Calculated properties

Compound	Space group	Theory	Hubbard-I promotion energy of an f electron into empty conduction states [eV]
NdGaO₃	Pnma, No. 62	GGA-PBEsol	7.1